Calculated properties

wurtzite AlN, carbon replacing nitrogen next to magnesium replacing aluminum, charge +1, spin 1/2, about C1 symmetry, nucleus: Mg with 3 N at 1.99 to 2.05 Å and 1 C at 2.37 Å, part of the defect, 2.37 Å from the atom with the most spin by PBEsol on HSE06 geometries (remark: this charge is never the stable one; the isotropic part lacks core polarization) -> ²⁵Mg isotropic hyperfine coupling constant -4.14 MHz, ²⁵Mg axial hyperfine parameter b (A∥ = a + 2b) -1.46 MHz
rock-salt MgO, lithium replacing magnesium, charge +1, spin 1, about Cs symmetry, nucleus: Mg with 6 O at 2.01 to 2.23 Å, 2.23 Å from the atom with the most spin, mean of 2 alike by PBEsol on HSE06 geometries (remark: HSE06, which gave the structure, may spread the hole too far; the isotropic part lacks core polarization) -> ²⁵Mg isotropic hyperfine coupling constant 1.16 MHz, ²⁵Mg axial hyperfine parameter b (A∥ = a + 2b) -0.17 MHz
α-Al₂O₃ (R3̄c, No. 167), magnesium replacing aluminum next to magnesium replacing aluminum, charge -1, spin 1/2, about C1 symmetry, nucleus: Mg with 6 O at 1.91 to 2.29 Å, part of the defect, 2.29 Å from the atom with the most spin by DD-PBE0 on HSE06 geometries (remark: the isotropic part lacks core polarization) -> ²⁵Mg isotropic hyperfine coupling constant 2.31 MHz, ²⁵Mg axial hyperfine parameter b (A∥ = a + 2b) -0.49 MHz
4H-SiC (P63mc), Mg on Si's site next to O on C's site, 4H polytype, charge +1, spin 1/2, on the hexagonal site of C and the quasi-cubic site of Si, about C1 symmetry, nucleus: Mg with 3 C at 2.05 to 2.16 Å and 1 O at 2.09 Å, part of the defect, 2.16 Å from the atom with the most spin by DD-PBE0 on HSE06 geometries (remark: the isotropic part lacks core polarization) -> ²⁵Mg isotropic hyperfine coupling constant 7.17 MHz, ²⁵Mg axial hyperfine parameter b (A∥ = a + 2b) -3.35 MHz